Computed values

## In3BN3Sb (P3m1)
r²SCAN+rVV10 results
density: 6.513 g cm⁻³
average distance from each atom to its closest neighbor: 2.018 Å
a-axis lattice constant: 3.236 Å
unit-cell edge length c: 14.59 Å
average B-site bond length (4 nearest neighbors): 1.820 Å